First-principles data

PBE+D3(BJ) predicts that orthorhombic AlB3N4 in Imm2 has a formation energy of -0.85 eV per atom. PBE gives Ga6PAs5 in P3m1 a volume of 23.2 Å³ per atom.